r²SCAN predicts that Pca2₁ ZrO$_2$ with Y on 6.25% and Ta on 6.25% of the cation sites ((001) film at -2% biaxial strain, one quasi-random Zr28Y2Ta2O64 cell, uniform polarization reversal with the polar and spacer layers swapping roles) (remark: the same calculation in r2SCAN+rVV10 missed its lab check; real films switch at far lower fields) has an E$_c$ (intrinsic, max. path slope, forward) of 9.7 MV/cm and an E$_c$ (intrinsic, max. path slope, backward) of 10.3 MV/cm. r2SCAN+rVV10 gives 1,2,4-triazole adsorbed on Co(0001), with a full layer of H in fcc hollows (coverage 1.19 per nm², intact) a shortest nonbonded N···Co distance between adsorbate N and surface Co of 3.60 angstrom, a largest change in nitrogen-hydrogen bond length on adsorption of 0.002 angstrom, a largest-magnitude change in N-N bond length on adsorption (signed) of -0.001 angstrom and a largest change in carbon-nitrogen bond length on adsorption of 0.001 angstrom.